Computed values

Al in fcc Cu: grain-boundary diffusion, Σ9 (114)[1-10] symmetric tilt by RPBE (remark: the same calculation in r2SCAN missed its lab check) => migration barrier of the pair of substitutional Al and a vacancy on Cu sites (along [1-10]) 0.53 eV, migration barrier of the pair of substitutional Al and a vacancy on Cu sites (along [22-1]) 0.61 eV, migration barrier of the Al interstitial or interstitialcy (along [1-10]) 0.42 eV